Calculated properties

## Bi2Pd [Fm-3m]
PBEsol results
net spin moment: 0.00 μ_B/atom

## Ra2Ni2Cu [P-3m1]
r2SCAN results
net spin moment: 0.00 μ_B/atom

## YScTe3Se [P-1]
r2SCAN results
net spin moment: 0.00 μ_B/atom

## LaCd2ZnP3 [P63/mmc]
r2SCAN+rVV10 results
net spin moment: 0.00 μ_B/atom